| crystal | symmetry | functional | remark | formation energy per atom [eV per atom] |
|---|---|---|---|---|
| TiNi4Ga | Cmmm, no. 65 | HSE06 hybrid DFT | - | -0.20 |
| Ba2PdPtH8 | C2/m | LAK | doubtful: it includes the strain energy of another functional's geometry | -0.61 |
| GeSi4C | Imm2, no. 44 | HSE06 hybrid DFT | - | 0.32 |
| Al2Se5 | I4/m, no. 87 | SevenNet-0 (machine-learned potential) | - | -0.56 |
| NbOCl2Br | C2/m | r2SCAN+D3(BJ) | - | -1.87 |
| ordered Rb0.75Na0.25I2 | Cm, no. 8 | DFT (PBEsol) | - | -1.16 |
| WNi | Pmma, no. 51 | HSE06 hybrid DFT | - | 0.20 |
| Cd2MgS3 | P63mc, no. 186 | DFT (PBEsol) | - | -0.90 |